With r2SCAN on HSE06 geometries, we obtain for a Hf–Hf defect pair (Hf_Al–Hf_Al) in α-Al2O3 in R-3c, no. 167 (charge 0, spin 1, about Ci symmetry, nucleus: Al with 6 O at 1.77 to 2.03 Å, 3.32 Å from the atom with the most spin, mean of 2 alike) (remark: the ground state is unsure; the isotropic part lacks core polarization) an isotropic ²⁷Al hyperfine coupling a of 14.6 MHz and an axial ²⁷Al hyperfine coupling b (A∥ = a + 2b) of 0.94 MHz.

Calculations on vanadium replacing Al in wurtzite AlN in P63mc, no. 186 (charge -1, spin 3/2, about C1 symmetry, nucleus: Al with 4 N at 1.83 to 1.91 Å, 3.12 Å from the atom with the most spin) with r2SCAN on HSE06 geometries (remark: the isotropic part lacks core polarization) yield an isotropic ²⁷Al hyperfine coupling a of 9.07 MHz and an axial ²⁷Al hyperfine coupling b (A∥ = a + 2b) of 0.54 MHz.